slab model of the orthorhombic Pca21 HfO2 (010) surface (free-standing, 6 cation layers), c as the polar axis, 1 O removed from each side per 26 Å² cell, 2 F added for every O removed
functional: one-shot HSE06 on r2SCAN+rVV10 orbitals and geometries
remark: not checked against measurements; the k-mesh can miss a band edge
ionisation energy (mean of both faces): 9.80 eV
electron affinity (mean of both faces): 3.62 eV
calculated band gap (counting any surface states): 6.2 eV

substrate-free Hf0.5Zr0.5O2 film 4 cation layers thick, cut parallel to the (001) plane of the non-polar Pbcn crystal, Miller indices referred to a 5.0 × 5.7 × 5.2 Å cell, alternating Hf and Zr planes, clean surface
functional: one-shot HSE06 on r2SCAN+rVV10 orbitals and geometries
remark: this method missed its lab check; the k-mesh can miss a band edge
ionisation energy (from the bulk band edge, mean of both faces): 8.27 eV

freestanding ZrO2 membrane with (-111) faces and 5 cation layers, derived from the monoclinic P21/c polymorph, 1 O replaced by 2 F apiece on each surface per 44 Å² cell
functional: r2SCAN+rVV10
remark: the same calculation in HSE06 missed its lab check; the k-mesh can miss a band edge
ionisation energy (from the bulk band edge, mean of both faces): 7.34 eV

free-standing TiO2(101) thin film (rutile, P42/mnm, 6 cation layers), cell: 2×1, cell area: 50 Å², H2O uptake: 1 per face per cell
functional: r2SCAN+rVV10
remark: not checked against measurements; sensitive to the arrangement of H; the k-mesh can miss a band edge
ionisation energy (mean of both faces): 6.54 eV
electron affinity (mean of both faces): 4.08 eV
calculated band gap (counting any surface states): 2.5 eV